DFT results

| formula | symmetry | system | method | result |
|---|---|---|---|---|
| Rb2MgSnF6 | Fm-3m | - | r²SCAN+rVV10 | volumetric mass density 4.37 g cm⁻³; cohesion energy 4.32 eV per atom |
| CuHgS2 | I-42d | - | r²SCAN | volumetric mass density 6.43 g cm⁻³; decomposition energy (negative if stable) 53 meV atom⁻¹; density of states at the Fermi level 0.69 per eV per atom |
| CsAg2Bi | R-3m | - | r²SCAN | total magnetic moment per atom 0.00 μB/atom |
| KNa2B3O6 | P-1 | - | r²SCAN | ΔE_f -2.43 eV per atom |
| ArBiCl3 | R3m | - | r²SCAN+rVV10 | V/N 31.6 Å³ per atom |
| half-Heusler LiCdAs | F-43m | temperature: 300, grain: 50 | Boltzmann equation in PET-MAD (on a structure that the potential relaxed and DFT didn't) | Λ_50 at 300 K (phonon BTE, MLIP) 148.3 nm; orientationally averaged lattice thermal conductivity κ_lat with grain-boundary scattering (d = 50 nm, T = 300 K, ML potential, BTE) 2.2 W/(m·K) |
| Ba3GeS5 | Pnma | - | r²SCAN+rVV10 | total magnetic moment per atom 0.00 μB/atom |
| TiSi | P-6m2 | - | r²SCAN | V/N 18.0 Å³ per atom |
| MgCuGa | P4/nmm | - | r²SCAN | V/N 16.6 Å³ per atom |
| La3Lu | Pm-3m | - | r²SCAN | V/N 35.1 Å³ per atom |
| Lu2Cr2C3 | C2/m | - | r²SCAN | volumetric mass density 9.15 g cm⁻³; decomposition energy (negative if stable) -25 meV atom⁻¹; cohesion energy 5.87 eV per atom; density of states at the Fermi level 0.35 per eV per atom |
| Sr2CoTaO6 | Fm-3m | - | r²SCAN | calculated energy band gap 1.70 eV |